First-principles data

| crystal | space group | case | method | surface energy σ [J/m²] |
|---|---|---|---|---|
| CuGeSiP3 | Cm | (20-1) surface | r2SCAN+rVV10 | 1.0 |